Computed values

With G₀W₀@r2SCAN, with spin-orbit coupling where it matters, averaged at 300 K, over all directions, we obtain for monoclinic Zn$_{3}$SeS$_{2}$ [Cc, no. 9] a direction-averaged hole mass from G0W0 of 0.727 m_e. With G₀W₀@r2SCAN, with spin-orbit coupling where it matters, averaged at 300 K, over all directions, we obtain for rhombohedral Sr$_{3}$Sc$_{4}$O$_{9}$ [R3, no. 146] a direction-averaged hole mass from G0W0 of 5.96 m_e. With G₀W₀@r2SCAN, with spin-orbit coupling where it matters, averaged at 300 K, over all directions, we obtain for LaY3S6 [P21/m] a direction-averaged hole mass from G0W0 of 0.705 m_e. Calculations on orthorhombic LiSrAs [Pnma, no. 62] with G₀W₀@r2SCAN, with spin-orbit coupling where it matters, averaged at 300 K, over all directions yield a direction-averaged hole mass from G0W0 of 0.505 m_e. With G₀W₀@r2SCAN, with spin-orbit coupling where it matters, averaged at 300 K, over all directions, we obtain for tetragonal CaAg$_{2}$SnS$_{4}$ [I-42m, no. 121] a direction-averaged hole mass from G0W0 of 1.07 m_e. Calculations on cubic Zr$_{3}$SnO$_{8}$ [P-43m, no. 215] with G₀W₀@r2SCAN, with spin-orbit coupling where it matters, averaged at 300 K, over all directions yield a direction-averaged hole mass from G0W0 of 3.80 m_e. Calculations on ferroelectric orthorhombic HfO$_{2}$ with G₀W₀@r2SCAN, with spin-orbit coupling where it matters, averaged at 300 K, over all directions yield a direction-averaged hole mass from G0W0 of 2.15 m_e. Calculations on hexagonal K$_{2}$HfO$_{3}$ [P6$_{3}$/mcm, no. 193] with G₀W₀@r2SCAN, with spin-orbit coupling where it matters, averaged at 300 K, over all directions yield a direction-averaged hole mass from G0W0 of 2.47 m_e.